Calculated properties

Within DFT-HSE06, TiAl8C7 in R-3m is found to have a theoretical energy band gap of 0.30 eV. The (11-24) surface of nickeline (NiAs) in P63/mmc (no spin) was studied in r2SCAN+rVV10, where its E_surf equals 1.30 J m⁻².